DFT results

cubic Pd11Sb2As2 (Fd-3m) / r2SCAN / formation energy -0.43 eV per atom